PET-OMat-S (machine-learned potential) gives tetragonal Sr2MoTiO6 in P4/mmm an incompressibility of 157 GPa.
rSCAN gives trigonal W2Mo2S3Se5 in P3m1 (+1.5% biaxial strain in the (0001) plane) a mh* (harmonic average over directions) of 0.847 m0.
PBEsol gives a sheet of PtTe2 a mh* (harmonic average over directions) of 0.489 m0.
PBEsol predicts that a sheet of RuOCl2 (+2% biaxial strain in its plane) has a work function Φ of 5.88 eV.
PBEsol gives monoclinic ZrSiO4 in P21/c a frequency of the lowest Γ-point optical mode (negative values denote imaginary frequencies) of -100.3 cm⁻¹, an average high-frequency dielectric constant of 4.757 and an orientationally averaged refractive index in the long-wavelength limit of 2.181. In experiments on ZrSiO4 (phase not stated), the electronic permittivity is 3.8 (from refractive index squared) and the refractive index is 1.97 (at 589 nm).
PBEsol predicts that orthorhombic Pb2SnTiS6 in Amm2 has a calculated minimum direct band gap of 1.281 eV.
PBEsol gives Fe5Co3 in C2/m a lattice parameter a of 4.856 Å, a b of 7.910 Å, a cell length c of 4.630 Å, a calculated density of 8.642 g/cc, an average distance from each atom to its closest neighbor of 2.414 Å and a conventional unit-cell parameter β of 99.80 degrees.
optB88-vdW gives trigonal Ga8Te2Se3S3 in P3m1 (remark: doubtful: it includes the strain energy of another functional's geometry) a formation energy from the elements of -0.60 eV atom⁻¹.
PBEsol predicts that luzonite-type In0.75Ga0.25As in P-43m has an incompressibility of 58 GPa.
PBE predicts that trigonal MgAl2CGe in P3m1 (+1.2% uniaxial strain along [0001]) has a volume per atom of 15.8 A^3/atom.
LDA gives orthorhombic Cd3CS in Pmmm (remark: without LO-TO splitting) a highest optical phonon frequency at Γ of 764 cm⁻¹.
PBEsol gives tetragonal RuCoNi2Si8 in P4mm a lattice parameter a of 3.799 Å, a cell length c of 11.03 Å, a calculated density of 5.240 g/cc, an average distance from each atom to its closest neighbor of 2.318 Å, a d_min(Co–first shell) of 2.278 Å and a longest Co–neighbour distance in the first coordination sphere of 2.332 Å.
PW91 gives Sn2N2S in Immm a calculated Eg of 0.00 eV.
PBE gives tetragonal ordered Ge0.5Si0.5O2 in I-4 (+1.5% biaxial strain in the (001) plane) a volume per atom of 16.3 A^3/atom.
PBEsol predicts that tetragonal FePt2Ni in P4/mmm (+2% biaxial strain in the (110) plane) has a (110) out-of-plane strain of -1.316 %.
PBEsol gives cubic HfCu in Pm-3m a volume per atom of 16.3 A^3/atom.
LAK gives Co3Fe in Pm-3m a volume per atom of 11.8 A^3/atom.
MACE-MPA-0 (machine-learned potential) gives tetragonal BaPbZr2O6 in P4/mmm a frequency of the lowest Γ-point optical mode (negative values denote imaginary frequencies) of -98.92 cm⁻¹.
WC predicts that cubic AuO2 in Fd-3m (on the lattice of CuO2) (remark: doubtful) has a mean density of states in a window of roughly ±0.4 eV centred on EF of 0.937 states/eV per atom.
PBEsol predicts that a sheet of GeGa2Se4 (remark: doubtful) has a work function Φ of 5.18 eV.
PBEsol+U predicts that rhombohedral NaY2FeO6 in R-3 (+3% uniaxial strain along [0001]) has a magnetic moment per atom of 0.30 μB/atom.
PET-OMat-S+D3(BJ) (machine-learned potential) gives elpasolite Cs2NaScCl6 a longitudinal sound speed in the polycrystalline material of 3.623 km s⁻¹, a polycrystalline transverse sound velocity of 2.088 km s⁻¹ and a Debye temperature from elastic wave velocities of 225.1 K.
LDA gives delta-WN in P-6m2 a lattice parameter a of 2.837 Å, a cell length c of 2.861 Å, a calculated density of 16.47 g/cc and an average distance from each atom to its closest neighbor of 2.175 Å. When it is measured, a = 2.893, c = 2.826 Å (delta, hexagonal) and the density is 15940 kg/m³ (hexagonal).
MS2 predicts that B2 AuMg has a mean density of states in a window of roughly ±0.2 eV centred on EF of 0.267 states/eV per atom and a mean Fermi speed of 13.09 10⁵ m/s.